Calculated properties

zircon-type HfSiO4, Cu_Hf, total spin moment of 1 μB in the -2 charge state and 0 μB in the -3 charge state by DD-r²SCAN (remark: such values missed their lab check) → reorganization energy in charge state -2, from the optimized geometry of charge state -3 1.07 eV, Huang–Rhys S of the final charge state -2 after a vertical transition at the geometry of charge state -3 25, ħΩ (charge -2, -2/-3 configuration coordinate) 36 meV, reorganization energy in charge state -3, from the optimized geometry of charge state -2 1.06 eV, Huang–Rhys S of the final charge state -3 after a vertical transition at the geometry of charge state -2 25, ħΩ (charge -3, -2/-3 configuration coordinate) 34 meV
aqueous-phase ligand substitution [Ba(H2O)9]²⁺ + F⁻ → [BaF(H2O)7]⁺ + 2 H2O by ωB97M-V/SMD//B3LYP-D4 with 12 explicit outer waters (remark: this method missed its lab check; the method's mean absolute error on like measurements is 2.5 log units) → log10 of the complex formation constant at 25 °C 2.0, standard Gibbs free energy change for the reaction at 25 °C -11.3 kJ/mol
bare hexagonal La2O3(0001) surface, F atom (bonded to Mo; one of 3 alike) of intact adsorbed MoF6, adsorbate coverage of 0.83 per nm² by r²SCAN on r²SCAN+rVV10 geometries (remark: partly dissociated, with a bond stretched by over 18%; at best metastable, as a reacted form is lower; a bond of the surface opens; a little less sure, as it converged slowly) → atoms-in-molecules (AIM) charge on F with the core vacancy present and its charge counted 0.06 e, increase in the adsorbate's Bader electron population with the core hole (an overestimate of the charge transfer) 0.33
reaction MoCp(CO)2(NO)* → Mo(CO)2(NO)* + (Cp)* on Mo(321) precovered with 10.8 O per nm², in-plane cell area 1.67 nm² by harmonic transition-state theory on r²SCAN+rVV10//rev-vdW-DF2 (remark: the same calculation in rev-vdW-DF2 missed its lab check on clean surfaces' barriers; the surface itself rearranges; the layer rearranges into a higher form than its reference, and a lower one may exist; only an estimate, as no saddle converged; may be too fast, as any rise to the separated fragments isn't counted) → decadic logarithm of the forward rate coefficient in s⁻¹ at 200 °C -15.1, decadic logarithm of the forward rate coefficient in s⁻¹ at 300 °C -10.1, decadic logarithm of the forward rate coefficient in s⁻¹ at 400 °C -6.5, common logarithm of the reaction probability per surface collision from the gas phase at 300 °C, layer blocking not included -0.3
α-Al2O3 [R-3c, rhombohedral], (H_i + Zn_Al) complex, charge -1, spin 1/2, about C3 symmetry, nucleus: Al with 6 O at 1.88 to 1.97 Å and 1 H at 1.95 Å, 1.95 Å from the atom with the most spin by r²SCAN on HSE06 geometries (remark: this charge is never the stable one; the isotropic part lacks core polarization) → isotropic ²⁷Al HFCC -25.8 MHz, axial part b of the aluminum-27 hyperfine interaction (A∥ = A_iso + 2b) 2.36 MHz
fully passivated Ge(100)-2×1 with one OH on each dimer atom along one side of the row and one H on each along the other, band of the Hf-O stretch of OH bonded to Ge and Hf (mixed with the antisymmetric Hf-Cl stretch of Cl bonded to Hf; one mode per cell) at the reacting site after the step O-H* + HfCl4 → O-HfCl3* + HCl, in-plane cell area of 1.3 nm² by DFT (PBEsol) (remark: the product may have lower forms) → harmonic frequency 365 1/cm
an intermediate of the gas-phase ligand exchange Ir(acac)(cod) + AlCl3 → Ir(cod)Cl + Al(acac)Cl2, singlet, with both the old and the new bonds; acac: acetylacetonate, cod: 1,5-cyclooctadiene by PBE0-D3(BJ)//ωB97X-D3(BJ) (remark: not checked against measurements) → relative enthalpy at 298 K (vs. separated reactants) -141.9 kJ/mol
HCOOH adsorbed on the (211) face of rhodium with an existing adlayer of 1.7 EtCp/nm², in-plane cell area 1.78 nm² by rev-vdW-DF2 (remark: this method missed its lab check on clean surfaces) → Ead (negative = bound) -1.00 eV
α-cristobalite SiO2(101) slab with 4.9 single Si–OH groups per square nanometer of surface, reaction O-SiI3* + H2O → O-SiI2(OH)* + HI (co-reactant's ligand exchange; following O-H* + SiI4 → O-SiI3* + HI; the grafted Si is bonded to one O of the surface), in-plane supercell area of 1.63 nm² by HSE06-D3(BJ)//r²SCAN+rVV10 (remark: not checked against measurements) → E_ads before reaction (negative = bound) -0.75 eV, final-state energy with the by-product desorbed, referenced to the isolated reactants -0.26 eV, energy of reaction ΔEr at the most favourable site studied (reactants and products both separated) -0.38 eV, relative energy of the adsorbed product state before desorption (separated reactants = 0) -0.85 eV, desorption energy of the gaseous byproduct 0.60 eV
ZrF4(-111) in the β phase, ligand transfer F* + Zn(CH3)2 → CH3* + ZnF(CH3), which hands CH3 to a top Zr atom (originally bonded to 6 F), surface area of 1.80 nm² per cell by rev-vdW-DF2//r²SCAN+rVV10 (remark: not checked against measurements) → reactant adsorption energy before reaction (negative means binding) -0.39 eV, energy change of reaction, separated reactants to products after desorption 1.33 eV, reaction energy with products still adsorbed, relative to the separated reactants 0.39 eV, desorption energy of the product molecule 0.93 eV
HfO2 + 3.12 at.% Ba + 3.12 at.% Mo (cation basis), orthorhombic Pbca, antipolar, fully relaxed, single Hf30BaMoO64 SQS by HSE06 on r²SCAN+rVV10 geometries (remark: not checked against measurements) → HOMO energy relative to the polar Pca2_1 phase, anion-aligned 0.11 eV, conduction band edge relative to that of the polar Pca21 phase, with levels aligned at the anions -0.02 eV
InN (11-20) surface, otherwise clean, reaction H2(g) + C2H5* → H* + C2H6(g) (exchange with a surface group; the molecule's H atom bonds to the surface group's C atom, and the rest of the molecule stays on the surface) at a surface In atom, neighbouring N atom carrying H, lateral cell area 1.40 nm² by RPBE//r²SCAN+rVV10 (remark: not checked against measurements) → activation energy from the adsorbed state 1.45 eV, transition state energy with respect to the isolated reactants 1.52 eV, reverse barrier from the adsorbed products 1.78 eV, max(Ej − Ei) over all states i and later states j of the reaction path, including the desorbed state 1.52 eV
α-AlF3(01-12) with one added AlF3 unit, ligand transfer F* + BBr3 → Br* + BFBr2, which hands Br to the added Al atom (originally bonded to 5 F), 1.92 nm² cell by RPBE//r²SCAN+rVV10 (remark: r2SCAN+rVV10 missed its lab check on barriers; a more strongly bound state lies off this path; the barrier may be largely the molecule's release from another site) → largest cumulative energy rise from any state to a later one on the reaction and desorption pathway 0.80 eV
splitting of surface-bound N2O into surface-bound N2 and one oxygen adatom on iridium (111) precovered with methylcyclopentadienyl at an areal density of 1.9 nm⁻², in-plane cell area 1.61 nm² by rev-vdW-DF2 (remark: not checked against measurements) → energy of reaction with all species adsorbed separately -2.02 eV
monoclinic HfO2 [P21/c, monoclinic], (Li_i + Sn_Hf) complex, total spin moment of 0 μB in the +1 charge state and 1 μB in the 0 charge state by HSE06 hybrid DFT (remark: one charge is never the lowest (negative U); such energies were too low in their lab check) → vertical photoionisation energy for electron release from charge state 0 2.55 eV
monoclinic ZrO2 [P21/c], Ca on Zr's site next to Ta on Zr's site, charge 0, spin 1/2, about C1 symmetry, nucleus: O with 3 Zr at 2.04 to 2.18 Å, 2.8 Å from the atom with the most spin by DD-PBE0 on HSE06 geometries (remark: this charge is never the stable one) → ¹⁷O Fermi contact term -6.66 MHz, axial component of the ¹⁷O hyperfine tensor, (A∥ − A_iso)/2 -7.93 MHz, CQ(¹⁷O) -1.08 MHz, N↑ − N↓ in the atom's Voronoi cell 0.045 electrons
amorphous oxide with a metal composition of In:Ga:Zn = 2:3:1, O atom (bonded to 2 In, 1 Ga and 1 Zn; 2.83 Å from the defect) at interstitial H (charge -1; as H on metal; nearest metals Ga at 1.5 Å, Ga at 2.5 Å, Ga at 2.7 Å, In at 2.9 Å and In at 3.2 Å) by HSE06 on r²SCAN geometries (remark: such values missed their lab check; a learned potential made the glass; usually not the lowest form at this charge) → ¹⁷O quadrupole coupling constant (C_Q) 2.32 MHz
gas-phase ligand exchange Ir(acac)(cod) + TiCl4 → Ir(cod)Cl + Ti(acac)Cl3, acac: acetylacetonate, cod: 1,5-cyclooctadiene by transition-state theory with Eckart tunneling on r²SCAN-D4//ωB97X-D3(BJ) (remark: not checked against measurements; overstated, as the saddle lies below the reactants) → log10 of the bimolecular rate constant in cm³/(molecule·s) at 100 °C (high-pressure limit) -16.9, log10 of the bimolecular rate constant in cm³/(molecule·s) at 200 °C (high-pressure limit) -16.7, log10 of the bimolecular rate constant in cm³/(molecule·s) at 300 °C (high-pressure limit) -16.5, log10 of the bimolecular rate constant in cm³/(molecule·s) at 400 °C (high-pressure limit) -16.4
gas-phase dissociation P(SiMe3)Cl2 → PCl2 + SiMe3 by CCSD(T)//ωB97X-D3(BJ) (remark: not checked against measurements) → bond dissociation energy at 0 K 2.93 eV
non-crystalline In-Zn oxide of metal composition In:Zn = 2:1, O atom (bonded to 3 In; 2.53 Å from the defect) at an O vacancy (charge 0; the missing O was bonded to 4 In; nearest metals In at 2.0 Å, In at 2.0 Å, In at 2.5 Å, In at 2.6 Å and In at 3.3 Å) by HSE06 on r²SCAN geometries (remark: such values missed their lab check; a learned potential made the glass; it may ionize in a larger cell; includes a lasting rearrangement of the glass) → ¹⁷O quadrupole coupling constant (C_Q) 5.22 MHz
sandwich of m-phase HfO2(010) between molybdenum (110) slabs (oxygen content raised by 5.6 atoms per nm²), Hf atom (bonded to 6 O at 2.05 to 2.26 Å and 1 N at 2.09 Å; bonded to the added N; 3.2 Å into the monoclinic HfO2(010) from the electrode's outer plane) at N on O's site (1.7 Å into the monoclinic HfO2(010) from the electrode's outer plane) in a stack by PBEsol ΔSCF on r²SCAN geometries (remark: atoms' shifts narrowly missed their lab check; one small model of the interface; the oxide's binding energies are probably too high) → Hf 4f binding energy relative to gas-phase HfF4 (solid referenced to the Fermi level, gas to the vacuum level) -9.12 eV
non-crystalline In-Ga oxide of metal composition In:Ga = 1:5, Ga atom (bonded to 4 O; 2.98 Å from the defect) at interstitial H (charge -1; as a hydroxyl; nearest metals Ga at 2.4 Å, Ga at 2.5 Å, In at 2.6 Å, Ga at 3.0 Å and Ga at 3.1 Å) by r2SCAN meta-GGA (remark: not checked against measurements; a learned potential made the glass; metals trap two of the electrons, and in HSE06 such forms are almost never as stable as charge +1; without the cell's charged background, about 0.2 eV higher per unit of positive charge; with the core hole its sign may differ) → ΔEB(Ga 1s, initial state) with respect to the pristine-film Ga average 0.20 eV, initial-state gallium 1s core-electron binding energy minus that of the same atom without the defect -0.04 eV
reaction Ru(PhEt)(chd)* → Ru(chd)* + PhEt* on Ru(10-15) precovered with 11.8 H per nm², 1.69 nm² cell, PhEt: ethylbenzene, chd: 1,3-cyclohexadiene by optB88-vdW//rev-vdW-DF2 (remark: the same calculation in rev-vdW-DF2 missed its lab check on clean surfaces' barriers; an adsorbate's ring lies on the surface, and has nearly left its metal; the barrier may be too high, as the path starts above the reactants' lowest state) → activation energy from the adsorbed reactant 0.39 eV
amorphous InGaZnO4, O atom (bonded to 1 In, 2 Ga and 1 Zn; to 1 In, 1 Ga and 2 Zn without the defect; 3.99 Å from the defect) at an O vacancy (charge +2; the missing O was bonded to 1 In and 2 Zn; nearest metals Zn at 2.0 Å, In at 2.2 Å, Zn at 2.4 Å, Ga at 2.7 Å and Ga at 2.7 Å) by r2SCAN meta-GGA (remark: not checked against measurements; a learned potential made the glass; without the cell's charged background, about 0.2 eV higher per unit of positive charge; with the core hole its sign may differ) → ΔEB(O 1s, initial state) with respect to the pristine-film O average -0.17 eV, initial-state oxygen 1s core-electron binding energy minus that of the same atom without the defect 0.06 eV
gas-phase ligand exchange Co(Me-amd)2 + SiH2Cl2 → Co(Me-amd)Cl + SiH2ClN(C(CH3)(NCH3))(CH3), Me-amd: N,N'-dimethylacetamidinate by ωB97M-V on a saddle from the learned potential OrbMol-v2 (remark: not checked against measurements; DFT didn't confirm this saddle) → transition-state electronic energy relative to the separated reactants (quartet path, step 1 of 2) -28.3 kJ/mol
bare GaAs(110) following bromine adsorption, 11.8 × 10¹⁴ cm⁻² Br added, removal of one surface atom as AsBr3(g), surface area of 1.35 nm² per cell by r²SCAN+rVV10 (remark: not checked against measurements; a rebuilt layer, which a real surface needn't reach; an upper bound) → lowest removal energy found among the sites, with any ligands supplied by the surface 1.64 eV
beta-Ga2O3 [C2/m], interstitial Fe, charge +3, 5 unpaired electrons, no free-carrier scattering, 1e20 defects/cm³, 300 K, relaxation-time approximation by r²SCAN + T-matrix and Boltzmann transport (remark: this method missed its lab check on dopants that give free carriers; the defect's scattering is probably a little low; leaves out scattering by the defect's spin or reorientation) → frequency up to which the spectral thermal conductivity integrates to 50% of κ_lat 1.7 THz, phonon MFP at 50% thermal conductivity accumulation 83 nm
amorphous In-Ga-Zn oxide (In:Ga:Zn = 4:1:1), Ga atom (with a share of the trapped electrons; neighbours O at 1.88, 1.89 and 1.90 Å; nearest metal In at 2.73 Å; 1.61 Å from the defect) at an O vacancy (charge 0; the missing O was bonded to 2 In and 1 Ga; nearest metals Ga at 1.6 Å, In at 1.8 Å, In at 2.5 Å, In at 3.3 Å and In at 3.5 Å) by r2SCAN meta-GGA (remark: not checked against measurements; a learned potential made the glass; with the core hole its sign may differ) → ΔEB(Ga 1s, initial state) with respect to the pristine-film Ga average 0.12 eV, initial-state gallium 1s core-electron binding energy minus that of the same atom without the defect 0.34 eV
Al2O3/4H-SiC(0001) stack, O atom (bonded to 1 C at 1.45 Å and 1 Al at 1.76 Å with an angle of 138°; 2.4 Å from the defect's centre; 0.6 Å into the amorphous Al2O3 from the interface at the C face (000-1) of 4H-SiC) at an O vacancy (charge 0; 1.8 Å into the amorphous Al2O3 from the interface at the C face (000-1) of 4H-SiC) in a stack by r²SCAN ΔSCF on HSE06 geometries (remark: atoms' shifts narrowly missed their lab check; one small model of the interface) → O 1s CLS vs. mean BE inside defect-free a-Al2O3 -0.30 eV
ZnTe [F-43m, cubic], tensile loading in the [100] direction, uniaxial stress state by r2SCAN meta-GGA (remark: past the first instability in r2SCAN) → tensile stress (true) at 30% extension 14.8 GPa, tensile stress (true) at 32.5% extension 15.6 GPa, tensile stress (true) at 35% extension 16.2 GPa, tensile stress (true) at 37.5% extension 16.7 GPa, tensile stress (true) at 40% extension 17.0 GPa, tensile stress (true) at 42.5% extension 17.1 GPa
clean (100) facet of TiC, ordered monolayer of the carboxylic acid C9H18O2 (R-COOH → RCOO* + ½ H2, R = octyl), 3.57 molecules/nm², 1 per cell by rev-vdW-DF2 (remark: not checked against measurements) → reaction energy per molecule relative to the uncoated surface and gas-phase molecules (negative = favorable) -1.63 eV, area-normalised energy of reaction between the uncoated substrate and the vapour (negative when exothermic) -5.8 eV/nm², WF of the uncoated surface 4.68 eV
parallel bilayer of CdI2-type PbBr2 in AbC BcA stacking, stacking order: bottom → top, anions: uppercase by HSE06 on r²SCAN+rVV10 geometries (remark: not checked against measurements) → energy of the top of the valence band measured from the vacuum level on the upper side, at 0.75 of the distance from Γ to K -7.540 eV, projected weight of the highest-energy valence band state on layer 1 from the bottom 50 %, projected weight of the highest-energy valence band state on layer 2 from the bottom 50 %, E_CBM(Γ) − E_vac (top side) -3.973 eV, layer 1 character of the conduction-band minimum (bottom layer = 1) 50 %, layer 2 character of the conduction-band minimum (bottom layer = 1) 50 %